First-principles data

## Au3 Y1 Zn9 (No. 12)
r2SCAN results
nearest-neighbour Zn–Zn distance: 2.54 Å
Au–Zn nearest-neighbor distance: 2.62 Å
Y–Zn nearest-neighbor distance: 3.16 Å

## (C₆H₁₂N₁₀)Cl₂ (No. 2)
r2SCAN+rVV10 results
H–N nearest-neighbor distance: 1.02 Å
C–H nearest-neighbor distance: 1.08 Å
C–N nearest-neighbor distance: 1.31 Å
H–Cl nearest-neighbor distance: 2.09 Å

## MgNi2Ge2 (I4/mmm)
r2SCAN results
Ni–Ge nearest-neighbor distance: 2.32 Å
Mg–Ge nearest-neighbor distance: 3.02 Å

## La2 Sc1 (No. 12)
r2SCAN results
nearest-neighbour Sc–Sc distance: 3.19 Å
La–Sc nearest-neighbor distance: 3.45 Å